δ1-molybdenum mononitride
functional: GGA-PBEsol
elastic stiffness coefficient c13: 240.6 GPa
elastic stiffness coefficient c33: 782.0 GPa
elastic stiffness coefficient c44: 133.6 GPa
Poisson's ratio from the Hill-averaged bulk and shear moduli: 0.289
longitudinal wave velocity of the polycrystalline aggregate: 8.252 km/s
transverse wave speed c_T in a polycrystalline solid: 4.497 km/s

Zr2ZnC (R-3m)
functional: GGA-PBEsol
elastic stiffness coefficient c13: 72.22 GPa
elastic stiffness coefficient c33: 147.7 GPa
elastic stiffness coefficient c44: 88.08 GPa
Drude plasma energy ħω_p averaged over directions: 3.615 eV
ab-plane unscreened plasma frequency: 4.001 eV
Drude plasma energy ħω_p along the c axis: 2.682 eV

SiBiTe3 (R-3)
functional: HSE06+D3(BJ)
elastic stiffness coefficient c13: 18.24 GPa
elastic stiffness coefficient c33: 38.82 GPa
elastic stiffness coefficient c44: 20.41 GPa
Poisson's ratio from the Hill-averaged bulk and shear moduli: 0.249

MgCdPt2O6 (R3, No. 146)
functional: GGA-PBEsol
elastic stiffness coefficient c13: 151.1 GPa
elastic stiffness coefficient c33: 188.9 GPa
elastic stiffness coefficient c44: 104.2 GPa
Poisson's ratio from the Hill-averaged bulk and shear moduli: 0.327
longitudinal wave velocity of the polycrystalline aggregate: 5.536 km/s
transverse wave speed c_T in a polycrystalline solid: 2.809 km/s